Computed values

We ran r2SCAN+rVV10 on Bi4As2S3 (space group C2/m) and found that its computed band gap is 0.00 eV.